Computed values

PET-OMAD-S (machine-learned potential) run on Ba3Al2Zn (P4/mmm) finished: softest optical mode frequency at q = 0 (negative if unstable) = 51.45 1/cm
PET-OMat-S (machine-learned potential) run on K2TlGaSe6 (Cm) finished: volume per atom = 30.9 Å³/atom